We ran DFT (r2SCAN) on Al$_4$Pt$_3$IrSr$_2$ (space group P$\bar{4}$m2, #115) and found that its lattice constant a is 4.329 Å and its lattice constant c is 10.35 Å.
We ran DFT-PBEsol on NaAgCd2In2S6 (space group Pm) and found that its bulk modulus is 52 GPa.
When the point defect P$_{O}$ (site 4 of 4) in CaGe$_2$O$_5$ (space group Pbam, #55) (1 in every 20 substituted) is calculated with r2SCAN+rVV10, the calculated widest gap near the Fermi level is 1.077 eV and the calculated gap between filled and empty levels is 1.077 eV.
When Al$_3$PAs$_2$ (space group I$\bar{4}$m2, #119) is calculated with DFT (r2SCAN), the lattice constant a is 3.965 Å and the lattice constant c is 16.82 Å.
We ran rSCAN on Hg3BiI3 (space group Pm) (remark: doubtful: it includes the strain energy of another functional's geometry) and found that its energy of formation is -0.32 eV/atom.
When the point defect Nb$_{Ti}$ in TiHf$_3$As$_4$ (space group P3m1, #156) (1 in every 4 substituted) is calculated with DFT (LDA), the density of states within about 0.4 eV of the Fermi level is 0.381 states/eV per atom.
When a sheet of MoSeTe (space group P63mc) (1 layer) is calculated with r2SCAN+D3(BJ), the cleavage energy is 0.47 J/m2.
We ran optB88-vdW on the point defect Sn$_{In}$ in In$_4$La$_3$Ge (space group I4/mcm, #140) (1 in every 16 substituted) (remark: doubtful: it includes the strain energy of another functional's geometry) and found that its substitution energy is -0.47 eV.
When the point defect V$_{Hf}^{0}$ in Hf$_6$O (space group R$\bar{3}$, #148) (28-atom supercell, O-rich conditions) is calculated with SevenNet-0 (machine-learned potential), the defect formation energy is 0.90 eV.
When Cd$_2$SePo (space group I$\bar{4}$2d, #122) is calculated with DFT-PBEsol, the bulk modulus is 43 GPa.
When a (010)-oriented surface of SnBi$_2$FeO$_6$ (space group P2$_1$/c, #14) (film thickness 12.0 Å) is calculated with r2SCAN+rVV10, the net moment is 0.40 μB/atom.
When Al$_2$AgCo (space group Cmme, #67) is calculated with hybrid DFT (HSE06), the volume is 13.7 Å³/atom.
We ran DFT (r2SCAN) on the point defect Sn$_{Ni}$ in D011 Al$_3$Ni (1 in every 8 substituted) and found that its density of states within about 0.4 eV of the Fermi level is 0.246 states/eV per atom.
We ran DFT (r2SCAN) on a (100)-oriented surface of AuPtMg$_2$Ba (space group I4mm, #107) (film thickness 8.7 Å) and found that its surface energy is 0.85 J/m2.
We ran DFT (r2SCAN) on Zn substituting for Cu in NaCuMnSe2 (space group Cm) (1 in 6) (remark: doubtful) and found that its net spin moment of the cell is 0.141 μB and its largest spin moment on one atom is 4.231 μB.
When Pt$_3$Ti (space group I4/mmm, #139) is calculated with HISS, the calculated band gap is 0.00 eV.
We ran BEEF-vdW on Al$_6$Ni$_3$Co$_2$Rh (space group P4mm, #99) and found that its density of states within about 0.4 eV of the Fermi level is 0.446 states/eV per atom, its spin polarisation near the Fermi level is 6.24 % and its largest spin moment on one atom is 0.265 μB.
We ran DFT-PBEsol on the point defect Ni$_{Cu}$ in Al$_4$CuPd$_3$La$_2$ (space group P$\bar{4}$m2, #115) (1 in every 4 substituted) and found that its substitution energy is -0.32 eV.
We ran hybrid DFT (HSE06) on V2WSi2 (space group P4/mbm) and found that its density of states within about 0.4 eV of the Fermi level is 0.488 states/eV per atom.
We ran BEEF-vdW on the point defect V$_{Fe}^{0}$ in NiFeAs (space group P31m, #157) (vs. pure elements, 27 atoms/cell) (remark: not the ground state; doubtful: it includes the strain energy of another functional's geometry) and found that its defect formation energy is -0.22 eV.
When a (100)-oriented surface of NiNbSi$_2$ (space group P4/nmm, #129) (film thickness 8.9 Å) is calculated with HISS, the density of states within about 0.2 eV of the Fermi level is 0.247 states/eV per atom, the spin polarisation near the Fermi level is -20.72 % and the largest spin moment on one atom is 0.747 μB.
We ran r2SCAN-L on Sc$_4$Sb$_4$Se$_3$S (space group I4mm, #107) (remark: doubtful: it includes the strain energy of another functional's geometry) and found that its energy of formation is -1.12 eV/atom.
When the point defect Ti$_{Sb}$ in RhSbO$_4$ (space group P2$_1$/c, #14) (doped with 25% titanium) is calculated with hybrid DFT (HSE06) (remark: doubtful: the k-mesh, or the interpolation on it, may be too coarse), the calculated widest gap near the Fermi level is 1.496 eV, the net spin moment of the cell is 0.250 μB and the largest spin moment on one atom is 0.261 μB.
We ran DFT-PBEsol on a (110)-oriented surface of inverse Heusler AlFeMn$_2$ (space group F$\bar{4}$3m, #216) (film thickness 8.0 Å) (remark: doubtful) and found that its surface energy is 2.58 J/m2.
We ran DFT (LDA) on a sheet of Hf3Zr2S2Se8 (space group Cm) (2 layers) and found that its electron affinity is 5.39 eV.
When the (10-10) surface of La6AlSb2 (space group P-62m) (7.3 Å film) is calculated with optB88-vdW, the work function is 2.89 eV.
When neutral Cu in an interstitial position (Cu_i) in vacancy-ordered double perovskite potassium hexachlorotitanate(IV) (space group Fm-3m, cubic) (36-atom host supercell) is calculated with PBEsol+DMFT, the largest lasting moment of a d shell in the paramagnet is 0.104 μB and the largest instantaneous moment of a d shell is 1.220 μB.
When the (001) surface of FeNb2O6 (space group C2/m) (11.9 Å film) is calculated with LDA+U, the ionization energy is 4.63 eV.
We ran HISS on a (010)-oriented surface of GaZnAgS$_3$ (space group Cm, #8) (film thickness 3.8 Å) and found that its electron affinity is 3.07 eV.
When the point defect Co$_{Cu}$ (2-fold site) in CuSbS$_2$ (space group P$\bar{1}$, #2) (1 in every 8 substituted) is calculated with DFT (r2SCAN), the substitution energy is 0.55 eV.
We ran DFT-PBEsol on a thin (10$\bar{1}$1)-oriented layer of Ga$_2$Fe$_3$ (thickness ≈ 8 Å, Cu substituted for the outermost Fe) and found that its mean distance to the nearest neighbour is 2.427 Å, its height between the outermost atoms is 7.530 Å and its distance from a replaced site to the nearest atom of the rest of the film is 2.445 Å.
We ran PET-OMat-S (machine-learned potential) on the point defect Se$_{Te}$ in HgRbCsTe (space group F$\bar{4}$3m, #216) (1 in every 8 substituted) and found that its substitution energy is 0.04 eV.